First-principles data

We ran PET-OMat-S (machine-learned potential) on cubic Mn$_4$ScTi (space group F$\bar{4}$3m, No. 216) and found that its frequency of the lowest Γ-point optical mode (negative values denote imaginary frequencies) is 166.2 1/cm.